With r2SCAN, we obtain for carbon incorporated on the aluminum sublattice in zinc-blende AlAs (charge state -1) a distance between C and its 4 nearest As neighbours of 2.23 Å and a k$_{stretch}$(C–As) for the 4 nearest As atoms of 2.6 eV/Å².